Computed values

We ran PBEsol on Co (space group P63/mmc) (in shear on (0001) along [2-1-10], other stresses relaxed) (remark: past the first instability in PBEsol) and found that its d_min(Co–Co) at peak stress (neighbor pairs of the unstrained lattice) is 2.36 Å and its longest Co–Co bond length at peak stress (bonds as defined in the unstrained crystal) is 2.65 Å. When perovskite BaZrO3 with 2 La for Ba and 1 Ba vacancy in 8 formula units (lowest arrangement found, stress-free, space group Pm, pseudocubic axes a ≤ b ≤ c) is calculated with r2SCAN+rVV10 (remark: not checked against measurements; includes local shifts around the defects), the average a-axis polar displacement of zirconium atoms is 0.000 Å, the average polar shift of Zr in the b direction is 0.016 Å and the site-averaged Zr polar displacement δ_c is 0.022 Å.